Task: estimate the r2SCAN+rVV10 result for MgBe5Pd2Te8 (P-4m2).
Answer: density 5.49 g/cm³, energy above competing phases 86 meV/atom and cohesive energy 3.56 eV/atom

Task: estimate the r2SCAN+rVV10 result for Ba3La2Ge2Se4 (R-3m).
Answer: density 5.61 g/cm³, energy above competing phases 27 meV/atom, cohesive energy 5.02 eV/atom and states at Fermi level 0.24 per eV per atom